Computed values

With HSE06-D3(BJ)//r2SCAN+rVV10, we obtain for the reaction O-H* + O-Zr(NMe2)3* → (O)2Zr(NMe2)2* + HNMe2 (later ligand exchange; following O-H* + Zr(NMe2)4 → O-Zr(NMe2)3* + HNMe2; the grafted Zr is bonded to one O and one OH of the surface) on amorphous InGaZnO4 surface with an OH density of 6.9 nm⁻² (1.16 nm² surface cell) (remark: r2SCAN+rVV10 missed its lab check on barriers; a lower path may exist; may be largely strain; one patch of a glass that a learned potential made; the saddle may be that of another motion) a ΔE‡ (from an intermediate) of 0.07 eV.

With r2SCAN+rVV10 on rescaled r2SCAN geometries, we obtain for the V_Al–B complex in RhAl intermetallic (Pm-3m) (B coordinated by 4 Rh and 1 Al) (remark: not checked against measurements) an interstitial B–vacancy binding energy without zero-point correction (positive = attractive) of 2.99 eV and a trapping energy of interstitial boron at the vacancy (positive if trapping is favourable, including r2SCAN zero-point energy) of 3.05 eV.

Calculations on a surface Ru atom (bonded to 9 Ru, and to Cl of the adsorbate; level with the adsorbate-free surface's top heavy atom; one of 6 alike) beside reacted SOCl2 (split into OS (on Ru) and 2 × Cl (on Ru)) on uncovered (0001) face of ruthenium (adsorbed at an areal density of 0.99/nm²) with r2SCAN+rVV10 (remark: other products may be lower) yield a minimum bond distance r_min(Ru–Ru) of 2.58 angstrom, a max. Ru-Ru bond distance of 2.74 angstrom and a r(Ru_surf–Cl_ads) of 2.48 angstrom.

Calculations on the etch step (*O)3SiBr + H2O(g) → (*O)2SiBr(OH) + *OH (H2O breaking the Si-O back bond) on SiO2(101) surface in the α-cristobalite phase with a silanol number of 4.9 OH/nm² (single silanols) (1.63 nm² surface cell) with HSE06-D3(BJ)//r2SCAN+rVV10 (remark: not checked against measurements) yield a reactant adsorption energy (negative if bound) of -0.60 eV, a relative energy of the product (separated reactants = 0) of 1.03 eV and a product energy relative to the separated reactants at the best site found of -0.07 eV.

Calculations on interstitial N in alpha-Al2O3 (R-3c) (with the pure elements as reservoirs) with DFT-HSE06 (remark: a lower state may be missing; the guest may have taken a host atom's site; not checked against measurements) yield a ΔEf(q = -3) with the Fermi energy at the VBM of 21.27 eV.

Calculations on Si-site C complexed with H in the vicinity of the interface between SiO2 and basal-plane 4H-SiC (3.2 Å into the 4H-SiC from its (0001) silicon-face interface with SiO2 (interface 1)) with HISS (remark: one site in one model; the passivant doesn't stay bonded at the defect; the same calculation in HSE06 missed its lab check) yield a +1/0 CTL referenced to the 4H-SiC VBM of 1.72 eV and a 0/-1 CTL referenced to the 4H-SiC VBM of 2.60 eV.

Calculations on W at the Σ3 (112)[1-10] twin (coherent, symmetric tilt) in bcc Mo (1.37 solutes per nm² of boundary) with RPBE (remark: the same calculation in r2SCAN missed its lab check; the solute's site lies off the boundary plane) yield a strongest-binding-site segregation energy, relative to the most stable site in bulk Mo (negative if bound) of 0.01 eV.

With r2SCAN+rVV10, we obtain for a free-standing ZrO2 slab (parent phase: tetragonal P42/nmc, orientation: (110), cation layers: 6) (each surface loses 1 O per 26 Å² cell and gains 2 F per O lost, hkl referred to a 3.6 × 3.6 × 5.2 Å cell) (remark: not checked against measurements; it may have no barrier to the lower form; only metastable) a mean M–(μ_2-F) bond distance on the face with the lower vacuum energy level of 2.15 angstrom, an average QTAIM atomic charge of F coordinated to 2 cations at the surface with the lower vacuum level of -0.76 e, a mean M–(μ_2-O) bond distance on the face with the lower vacuum energy level of 1.97 angstrom, an average QTAIM atomic charge of O coordinated to 2 cations at the surface with the lower vacuum level of -1.18 e, a mean M–(μ_3-O) bond distance on the face with the lower vacuum energy level of 2.18 angstrom and an average QTAIM atomic charge of O coordinated to 3 cations at the surface with the lower vacuum level of -1.37 e.

Calculations on Cl substituting for one W atom at a depth of 4.4 Å in W(110) with rev-vdW-DF2 (remark: this method missed its lab check on pure metals) yield a Cl_W defect formation energy with chemical potentials fixed by gas-phase HCl minus ½ H2 for Cl and the elemental solid for W of 4.71 eV.

Calculations on the band of the rock of CH3 bonded to Si (mixed with the antisymmetric Si-C stretch of CH3 bonded to Si; the 2nd highest in wavenumber of 3 such; 2 modes per cell) at the reacting site after the step Si-H* + SiMe3(NMe2) → Si-SiMe3* + HNMe2 on Si(110), with one H on each top Si atom (1.3 nm² cell) with rev-vdW-DF2 (remark: not checked against measurements; the product may have lower forms) yield an out-of-plane IR intensity per cell of 0.1 km/mol.

Calculations on CH3O on Ir(111) with RPBE//rev-vdW-DF2 (remark: the same calculation in rev-vdW-DF2 missed its lab check) yield a formation energy E_f with respect to gaseous CH4, H2O and H2 of 1.99 eV.

Calculations on the reaction O-H* + O-Hf(NEtMe)3* → (O)2Hf(NEtMe)2* + HNEtMe (later ligand exchange; following O-H* + Hf(NEtMe)4 → O-Hf(NEtMe)3* + HNEtMe; the grafted Hf is bonded to two O and one OH of the surface) on amorphous HfO2 with 6.7 OH per nm² (1.19 nm² cell) with HSE06-D3(BJ)//r2SCAN+rVV10 (remark: not checked against measurements; one patch of a glass that a learned potential made; other bonds change too) yield a ΔE to the non-interacting products (reaction energy) of 0.94 eV and an energy cost of desorbing the gaseous product from the surface of 1.12 eV.

Calculations on the O interstitial in Os (P63/mmc) (most stable position, O coordination: 4 Os) with DFT-r2SCAN yield a smallest ħω of the three localized O modes in a rigid host lattice of 84 meV, an O LVM energy (middle of 3 modes, fixed host) of 84 meV and a ħω_max of the three O modes (fixed host) of 102 meV.

With HSE06 + Boltzmann transport with a constant mean free path, we obtain for MnP-type MoAs (Pnma) (r2SCAN-optimized geometry with lattice parameters b < a < c) (remark: not checked against measurements) a transverse orbital magnetoresistance ratio averaged over three axes for field times mean free path of 100 T nm of 1.0 %, a transverse orbital magnetoresistance ratio averaged over three axes for field times mean free path of 1000 T nm of 27 %, an orbital contribution to the longitudinal magnetoresistance at Bλ = 100 T nm, averaged over x, y and z of 0.47 % and an orbital contribution to the longitudinal magnetoresistance at Bλ = 1000 T nm, averaged over x, y and z of 7.0 %.

Calculations on the N interstitial in beta-Ga2O3 (C2/m) (N↑ − N↓ equivalent to 2 μB at q = +1 and 1 μB at q = 0, higher-lying local minimum at q = +1) with HISS yield a generalized coordinate change ΔQ, charge states +1/0 of 2.65 amu^½ Å and a largest atom displacement on changing charge state, +1/0 of 0.22 angstrom.

With DFT-r2SCAN, we obtain for Cr substituting for Al at the (110) antiphase boundary in RuAl intermetallic (Pm-3m) (1/2[1-11] shift, after a sideways translation away from the ideal geometry) a dNN(Cr), site closest to fault plane of 2.522 angstrom, a Cr nearest-neighbour distance far from the fault plane of 2.546 angstrom and a defect relaxation volume away from the fault, in the bulk-like region of -1.4 Å3.

Calculations on a Ga atom (bonded to 4 O; 3.94 Å from the defect) at interstitial H (charge -1; as a hydroxyl; nearest metals Zn at 2.4 Å, Ga at 2.4 Å, Ga at 2.9 Å, Ga at 3.1 Å and Ga at 3.6 Å) in a-Ga-Zn-O (cation ratio Ga:Zn = 5:1) with LAK on r2SCAN geometries (remark: such values missed their lab check; a learned potential made the glass; metals trap two of the electrons, and in HSE06 such forms are almost never as stable as charge +1; includes a lasting rearrangement of the glass) yield a ⁷¹Ga C_Q of -16.7 MHz.

With r2SCAN with HSE06 band edges + a polaron self-interaction correction, we obtain for Al on Zr's site in HfZrO4 (Cmmm) (remark: such peaks were too low in GaN; this method missed its lab check on levels) a peak photon energy emitted if electron capture by the 0 charge state is radiative of 2.93 eV.

With CCSD(T)//ωB97X-D3(BJ), we obtain for the gas-phase ion-pair formation e⁻ + RuMe2 → RuMe⁺ + CH3⁻ + e⁻ (remark: not checked against measurements; a ground state's spin is unsure) an Eth (thermochemical, 0 K) of 9.70 eV.

With HSE06 on r2SCAN geometries, we obtain for an O atom (bonded to 2 In and 1 Ga at 1.83 to 2.18 Å) in a-In-Ga-O (cation ratio In:Ga = 3:1) (non-defective cell, melt-quench realization 3) (remark: such values missed their lab check; a learned potential made the glass) a nuclear quadrupole coupling constant C_Q of ¹⁷O of 6.48 MHz.

With harmonic transition-state theory on RPBE//rev-vdW-DF2, we obtain for the reaction Si2Cl6* → 2 SiCl3* on Si-terminated CoSi2(111) (remark: only an estimate, as no saddle converged; the reactant is unbound in this method, so this means little) a 200 °C forward rate constant, log10(k/s⁻¹) of -8.9, a 300 °C forward rate constant, log10(k/s⁻¹) of -5.1 and a 400 °C forward rate constant, log10(k/s⁻¹) of -2.4.

Calculations on an adatom of O on free-standing monolayer 2H-WSe2 with r2SCAN+rVV10 yield a most stable charge state for EF at midgap of 0.00 e.

Calculations on gaseous TiF(OH)2⁻ (singlet, anion of: fluorodihydroxotitanium) with ωB97X-D3(BJ) yield a zero point energy (ZPE) of 0.681 eV, a lowest harmonic vibrational frequency of 125 1/cm and a highest vibrational frequency in the harmonic approximation of 3855 1/cm.

Calculations on CO2* → CO* + O* on Rh(211) precovered with 15.0 O/nm² (surface cell area 1.07 nm²) with r2SCAN+rVV10//rev-vdW-DF2 (remark: not checked against measurements; the surface itself rearranges; an adsorbed state may be short-lived; the search may have missed a lower arrangement of the layer; the slab's lower magnetic state isn't used) yield a surface reaction energy ΔE, each adsorbate in its own cell of 1.73 eV.

Calculations on the HF-induced Si-Si cleavage of the SiGe model cluster SiH2(OH)-Si(SiH3)2GeH3 in water (3 additional explicit water molecules, 1 M etchant, associative mechanism) with LC-ωPBE-D3(BJ)/SMD//B3LYP-D4 (remark: this method missed its lab check) yield an overall free-energy barrier ΔG‡ (25 °C, largest climb from the reactants or any earlier minimum) of 78.6 kJ mol⁻¹ and a lg(k/s⁻¹) per bond from Eyring theory at 25 °C and c(etchant) = 1 mol/L of -1.0.

Calculations on c-Ge (Fd-3m) at a substitutional In doping level of 6.8×10²⁰ cm⁻³ (atomic fraction 1.56%) (neutral dopants arranged periodically, fixed undoped r2SCAN cell, without spin-orbit interaction, Ec evaluated at L) with TASK on r2SCAN geometries (remark: not checked against measurements) yield an energy of the Γ valley above the CBM (undoped) of -0.077 eV, a Gamma-valley energy shift with respect to the CB edge due to doping of 0.015 eV, a Δ-valley energy at 0.81 Γ–X relative to the CBM (undoped) of 0.439 eV and a change in E_valley − Ec on doping for the conduction valley at k = 0.81 ΓX of -0.018 eV.

With DD-PBE0 on r2SCAN geometries, we obtain for an extra lanthanum atom in fluorosilicate glass (SiOF) with F content of 7% (charge q = +1, EF − E_VBM = Eg/2, mean of the per-cell minimum-energy sites) (remark: not checked against measurements; the glass is a bond-switching model) a solution energy (atomic La reference) of -5.61 eV.

With transition-state theory on r2SCAN+rVV10, we obtain for the reaction [C6H3N3]H* + RuO4 → [C6H3N3]ORuO2(OH)* at a full inhibitor layer of benzotriazole (bound by benzotriazole + NH2* → C6H4N3* + NH3; 3.4 per nm²), less one molecule per cell, on a-Si3N4 with 4.3 NH2/nm² and 4.3 NH/nm² (1.16 nm² slab cell, gas phase at 10 Pa) (remark: not checked against measurements; its edge-sharing tetrahedra may be unusually reactive; one patch of a glass that a learned potential made; the slab has a lower form; with estimated vibrations) an Arrhenius Ea of the reaction from the adsorbed state at 250 °C of 1.01 eV, a lg(A/s⁻¹) for the forward reaction of the adsorbed reactant, T = 250 °C of 11.9, a decadic logarithm of the rate coefficient in s⁻¹ for reaction out of the adsorbed state at 250 °C of 2.2, a log10 kr (reverse reaction, kr in s⁻¹) at 250 °C of -5.5 and a log10 of the reaction probability at 250 °C of -7.6.

Calculations on the reaction Hf(OiPr)4 → Hf(OiPr)3* + OiPr* (Hf(OiPr)4 = tetraisopropoxohafnium) at a full inhibitor layer of acetylacetone (enol) (bound by Hacac → C5H7O2* + ½ H2; 2.7 per nm²) on bare Cu(111) (1.48 nm² cell) with rev-vdW-DF2//r2SCAN+rVV10 (remark: not checked against measurements; an unconfirmed saddle; the inhibitors move aside, over an unknown barrier) yield a transition-state energy relative to the separated reactants of -0.25 eV, a reaction barrier from the adsorbed state of 0.49 eV and a change in transition-state energy on inhibition, inhibited minus uninhibited, most favourable site on each surface of 0.54 eV.